Compound & Space group & Case & Theory & ⟨d(Al–N)⟩ over 3 N neighbors of the defect Al [Å] \\
\hline
beta-Si$_3$N$_4$ & P6$_3$/m & aluminum–vacancy complex ($\mathrm{Al_{Si}}$–$\mathrm{V_{N}}$), charge -1, Cs symmetry & RPBE at r²SCAN's lattice & 1.884 \\